Simulation summary

Crystal  System  Functional  Remark  Result
HCl/fluorinated α-Al2O3(0001) (15.3 bridging F nm⁻²)  coverage 0.73 per nm², intact  rev-vdW-DF2//r²SCAN+rVV10  not checked against measurements  energy of adsorption, negative when adsorption is favorable -0.13 eV
SiFI3/CoSi2(111) (Si-terminated)  -  optB88-vdW//rev-vdW-DF2  the same calculation in rev-vdW-DF2 missed its lab check  Ead (negative = bound) -0.80 eV; formation energy ΔEf with respect to gaseous HF, SiH4, HI and H2 -4.07 eV
Pt(MeCp)Me3 adsorbed on hydroxylated wurtzite ZnO(10-10), with 3.0 terminal OH, 3.0 bridging OH and 3.0 H2O per nm²  coverage 0.75 per nm², intact  rev-vdW-DF2//r²SCAN+rVV10  not checked against measurements  energy of adsorption, negative when adsorption is favorable -0.54 eV
MgCp2 adsorbed on bare Pt(111)  coverage 0.94 per nm², intact  vdW-DF2  the same calculation in r2SCAN+rVV10 missed its lab check; partly dissociated, with a bond stretched by over 18%  energy of adsorption, negative when adsorption is favorable -1.59 eV
HCOOH adsorbed on the bare a-InGaZnO4 surface (a = amorphous)  coverage 0.86 per nm², intact  r²SCAN+rVV10  not checked against measurements; one small patch, and a learned potential made the glass; at best metastable, as a reacted form is lower in r2SCAN+rVV10  energy of adsorption, negative when adsorption is favorable -1.50 eV
MoI4/Mo3Si(110) (Si-terminated)  -  rev-vdW-DF2  this method missed its lab check  Ead (negative = bound) -4.06 eV; energy of formation from Mo(s), HI(g) and H2(g) -5.00 eV
adsorbed ZrCl4 on β-Si3N4(0001) with surface densities of 6.0 nm⁻² OH and 6.0 nm⁻² NH  coverage 0.67 per nm², intact  HSE06-D3//r²SCAN+rVV10  not checked against measurements; the surface is metastable, as it has a lower form; a bond of the surface opens  energy of adsorption, negative when adsorption is favorable -1.57 eV
SiClF3* on the Si-terminated RhSi(011) surface (MnP structure type, axes b < a < c)  -  optB88-vdW//rev-vdW-DF2  the same calculation in rev-vdW-DF2 missed its lab check  Ead (negative = bound) -0.40 eV; formation energy ΔEf with respect to gaseous HF, SiH4, HCl and H2 -5.22 eV